DFT results

According to WC, a (100)-oriented slab of LaRhPdSbAs (about 9 Å thick (on the ordered crystal's own axes)) has a calculated energy band gap of 0.00 eV.